DFT results

## MgPb2SnS4 (P2/m, #10)
DFT-r2SCAN results
volume: 23.9 Å³/atom

## Cs2SeS2 (Cmc21, #36)
r2SCAN+D3(BJ)-ATM results
volume: 34.7 Å³/atom

## IrSb (P63/mmc, #194), uniaxial [1-100] strain of +3.6%
MACE-MPA-0 (machine-learned potential) results
volume: 20.0 Å³/atom

## K3SbTe4 (I-43m, #217)
PET-OMat-S (machine-learned potential) results
volume: 40.5 Å³/atom

## ordered Mg0.5Cd0.5Se (P-4m2, #115)
DFT (LDA) results
volume: 26.2 Å³/atom

## InAl2GaSb4 (I-4)
mBEEF results
volume: 30.6 Å³/atom

## TiNb (Fd-3m)
BEEF-vdW results
volume: 17.7 Å³/atom

## AuCu7 (Fm-3m)
DFT-HSE06 results
volume: 12.8 Å³/atom

## Ga2InNSb2 (Imm2)
optB86b-vdW results
volume: 23.8 Å³/atom

## Nb11Ni (Immm)
SevenNet-0 (machine-learned potential) results
volume: 17.7 Å³/atom

## Ga2S2Te (I41md, #109)
PET-OMAD-S (machine-learned potential) results
volume: 25.1 Å³/atom

## Zr2TiS3H3Cl3 (Cm)
rVV10 results
volume: 16.6 Å³/atom

## WCu4 (I4/m, #87)
DFT-HSE06 results
volume: 12.6 Å³/atom

## V4CrMn (P4/mmm)
DFT-PBEsol results
volume: 12.1 Å³/atom

## SrYScTe4 (P2/m, #10), +0.8% biaxial strain parallel to (001)
DFT-HSE06 results
volume: 36.3 Å³/atom

## BaAlGaTe4 (P-42m, #111)
PET-OMAD-S (machine-learned potential) results
volume: 33.8 Å³/atom